DFT results

DFT-r2SCAN gives tetragonal Gd3Ga2 [I4/mcm] a Gd 5d projected DOS at the Fermi level (states/eV per Gd atom) of 0.50, a Gd 4f projected DOS at the Fermi level (states/eV per Gd atom) of 0.023, a Ga 4s projected DOS at the Fermi level (states/eV per Ga atom) of 0.008 and a Ga 4p projected DOS at the Fermi level (states/eV per Ga atom) of 0.32. DFT-r2SCAN gives Sr2Pd2Ge3 [Cmcm] a Sr 4d projected DOS at the Fermi level (states/eV per Sr atom) of 0.34, a Pd 4d projected DOS at the Fermi level (states/eV per Pd atom) of 0.29, a Ge 4s projected DOS at the Fermi level (states/eV per Ge atom) of 0.029 and a Ge 4p projected DOS at the Fermi level (states/eV per Ge atom) of 0.49. DFT-r2SCAN gives monoclinic Zr4Mn2In5 [P2/m] a Zr 4d projected DOS at the Fermi level (states/eV per Zr atom) of 0.66, a Mn 3d projected DOS at the Fermi level (states/eV per Mn atom) of 0.67, an In 5s projected DOS at the Fermi level (states/eV per In atom) of 0.031 and an In 5p projected DOS at the Fermi level (states/eV per In atom) of 0.21. DFT-r2SCAN predicts that tetragonal Hf4CoSi [P4/mcc] has a Hf 5d projected DOS at the Fermi level (states/eV per Hf atom) of 1.03, a Co 3d projected DOS at the Fermi level (states/eV per Co atom) of 0.97 and a Si 3p projected DOS at the Fermi level (states/eV per Si atom) of 0.16. DFT-r2SCAN gives cubic TiTaCrCo [F-43m] a Ti 3d projected DOS at the Fermi level (states/eV per Ti atom) of 0.28, a Ta 5d projected DOS at the Fermi level (states/eV per Ta atom) of 0.25, a Cr 3d projected DOS at the Fermi level (states/eV per Cr atom) of 0.43 and a Co 3d projected DOS at the Fermi level (states/eV per Co atom) of 0.20. DFT-r2SCAN gives BaSn2 [P-3m1] a Ba 5d projected DOS at the Fermi level (states/eV per Ba atom) of 0.043, a Sn 5s projected DOS at the Fermi level (states/eV per Sn atom) of 0.007 and a Sn 5p projected DOS at the Fermi level (states/eV per Sn atom) of 0.021. DFT-r2SCAN predicts that PdAl4Ge [I41/amd] has a Pd 4d projected DOS at the Fermi level (states/eV per Pd atom) of 0.10, an Al 3p projected DOS at the Fermi level (states/eV per Al atom) of 0.12, a Ge 4s projected DOS at the Fermi level (states/eV per Ge atom) of 0.015 and a Ge 4p projected DOS at the Fermi level (states/eV per Ge atom) of 0.18. DFT-r2SCAN gives Fe4Ni7Pt [P-1] a Fe 3d projected DOS at the Fermi level (states/eV per Fe atom) of 0.70, a Ni 3d projected DOS at the Fermi level (states/eV per Ni atom) of 0.60 and a Pt 5d projected DOS at the Fermi level (states/eV per Pt atom) of 0.49.